Crystal & Symmetry & Case & Method & Remark & Result \\
\hline
amorphous mixed oxide of indium, gallium and zinc in the atomic proportions 3:1:1 & - & O atom (bonded to 1 In and 2 Ga; 3.21 Å from the defect) at an O vacancy holding one H (charge +1; as H on metal; the missing O was bonded to 3 In and 1 Ga; nearest metals Ga at 1.7 Å, In at 2.3 Å, In at 2.6 Å, In at 2.7 Å and In at 3.3 Å) & r2SCAN & such values missed their lab check; a learned potential made the glass & oxygen-17 quadrupolar coupling C_Q 4.87 MHz; EFG tensor asymmetry 0.66 \\
3C-silicon carbide & No. 216 & silicon–carbon divacancy, 3C polytype, charge -1, spin 1/2, about Cs symmetry, nucleus: C with 4 Si at 1.88 to 1.91 Å, 2.94 Å from the atom with the most spin & PBEsol on HSE06 geometries & - & isotropic ¹³C hyperfine coupling constant 12.2 MHz; ¹³C anisotropic hyperfine parameter b (A∥ = a + 2b) 3.26 MHz; spin density integrated over the atom's Voronoi cell 0.031 electrons \\
bcc tantalum & - & (111) top surface, current along [10-1], single crystal with fully diffuse surfaces & r2SCAN + a Boltzmann size-effect model & not checked against measurements & ρ(295 K) of a square wire, w = h = 5 nm 22.2 uOhm cm; ρ(295 K) of a square wire, w = h = 10 nm 17.9 uOhm cm; ρ(295 K) of a square wire, w = h = 20 nm 15.8 uOhm cm \\
Ru(0001), with a quarter layer of O in hcp hollows (2×2) & - & C atom (in C9H15Pt; bonded to 2 H and C, and to 2 Ru of the surface) of the adsorbed product of the step Pt(MeCp)Me3 → C9H15Pt* + H* (Pt(MeCp)Me3 dissociates at a C-H bond of the ring's methyl), coverage 0.99 per nm² & r2SCAN+rVV10 & the product may have lower forms & shortest C–H bond length 1.09 Å; maximum C–H bond length 1.10 Å; r(C-C) 1.48 Å; shortest adsorbate–surface C–Ru distance 2.23 Å; length of the longest bond from carbon to surface ruthenium 2.57 Å; z − z(top heavy atom of the adsorbate-free surface) 0.9 Å \\
reaction MoH2(cyclo[CCHCHCHCH])(Cp)* → MoH2(Cp)* + cyclo[CCHCHCHCH]* on Mo(110) & - & - & r2SCAN+rVV10//rev-vdW-DF2 & the same calculation in rev-vdW-DF2 missed its lab check & Ea from the adsorbed reactant 0.81 eV \\
regular Hf-O bond near the interface of HfO2 on Si(001) & - & 1.7 Å into the amorphous HfO2 from interface 1, the upper (001) face of Si against HfO2, total charge 0, reaction: among the atoms of Hf-O + H2, a step that breaks Si-O and H-H and forms Si-H, O-Hf and O-H & HISS + transition-state theory with a kT/h prefactor & one path at one site in one model; a more direct path may be much lower; an end point may not be fully relaxed; more than one step, with one saddle converged; not checked against measurements & zero-point-corrected log10 of the reverse reaction rate in s⁻¹ at 125 °C -1.3; zero-point-corrected log10 of the reverse reaction rate in s⁻¹ at 400 °C 4.7 \\
RuCpEt(CO)2 adsorbed on Si(100)-(2×1), with one Cl on each dimer atom & - & coverage 0.85 per nm², intact & r2SCAN+rVV10 & - & surface deformation energy 0.00 eV; deformation energy of the adsorbate 0.02 eV; interaction energy between the deformed adsorbate and the deformed surface -0.50 eV; nonlocal dispersion contribution to the adsorption energy -0.37 eV \\
ruthenium monosilicide & No. 221 & (110) surface & r2SCAN+rVV10//rev-vdW-DF2 & not checked against measurements & work function 5.05 eV \\
amorphous mixed oxide of indium, gallium and zinc in the atomic proportions 4:1:1 & - & In atom (neighbours O at 2.14, 2.14, 2.16, 2.22 and 2.25 Å; nearest metal In at 3.16 Å; 7.15 Å from the defect) at an O vacancy holding one H (charge 0; as H on metal; the missing O was bonded to 3 In and 1 Zn; nearest metals Zn at 1.6 Å, In at 2.1 Å, In at 2.2 Å, In at 3.6 Å and In at 3.6 Å) & r2SCAN & not checked against measurements; a learned potential made the glass; this method's Ga and In couplings were 30 to 70% too small in two measured radicals; the isotropic part lacks core polarization; this form is never the stable one in HSE06 & isotropic ¹¹⁵In HFCC 50.2 MHz; smallest-magnitude eigenvalue of the In-115 hyperfine matrix 48.5 MHz; principal hyperfine parameter Aii of ¹¹⁵In (second largest in magnitude) 49.0 MHz; principal hyperfine parameter Aii of ¹¹⁵In (largest in magnitude) 53.1 MHz \\
an S vacancy near the interface of h-BN on monolayer MoS2 & - & 1.5 Å into the monolayer MoS2 from interface 2, at a site bonded to 3 Mo, Fermi level at the VBM of monolayer MoS2, against orthorhombic S8 & HISS & one site in one model; includes a wider rearrangement of the stack; not converged with the cell's size; not checked against measurements & defect formation energy in charge state +1 3.04 eV; defect formation energy in charge state 0 3.15 eV \\
free pair of neutral oxygen and molybdenum atoms & - & lowest electronic state found, relative to the separate atoms & scalar-relativistic CCSD(T) & not checked against measurements & interaction energy ΔE_int at 0.7 Å 213.7 eV; interaction energy ΔE_int at 0.8 Å 117.4 eV; interaction energy ΔE_int at 0.9 Å 64.26 eV; interaction energy ΔE_int at 1 Å 34.56 eV; interaction energy ΔE_int at 1.1 Å 17.40 eV; interaction energy ΔE_int at 1.2 Å 7.183 eV \\
MoCl5 on an otherwise clean Co(0001) surface & - & coverage 1.19 per nm², intact & vdW-DF2 & the same calculation in r2SCAN+rVV10 missed its lab check; at best metastable, as a reacted form is lower in r2SCAN+rVV10 & adsorption energy E_ads (negative = exothermic) -2.62 eV \\
polar orthorhombic (Pca21) HfO2 with Be on 3.12% of the cation sites and compensating vacancies on 1.56% of the O sites & - & (001) film at 0% biaxial strain, one quasi-random Hf31BeO63 cell & r2SCAN+rVV10 & - & mean Born effective charge on Be atoms 1.98 e; mean Born effective charge on Hf atoms 5.19 e; mean Born effective charge on O atoms -2.58 e \\
an adlayer of NH3 on Al-terminated γ-TiAl(110) & - & 1.37 nm² cell & rev-vdW-DF2 & - & Φ(θ = 5.8 nm⁻²) 2.06 eV; average net Bader charge on each adsorbate at 5.8 nm^-2 -0.19 e \\
gaseous InMeI2 & - & name: diiodo(methyl)indium & ωB97M-V//ωB97X-D3(BJ) & not checked against measurements; probably a little low, as the bonds to iodine come out too short & electron affinity at the fixed neutral geometry 0.33 eV; VDE (anion) 2.59 eV \\
YNi4As2 & No. 136 & r2SCAN structure & LAK & - & specific Sharvin conductance, (001) plane 0.545 ×10¹⁵ S/m²; specific Sharvin conductance, (100) plane 0.383 ×10¹⁵ S/m²; specific Sharvin conductance, (110) plane 0.391 ×10¹⁵ S/m²; specific Sharvin conductance, (101) plane 0.517 ×10¹⁵ S/m²; specific Sharvin conductance, (111) plane 0.498 ×10¹⁵ S/m² \\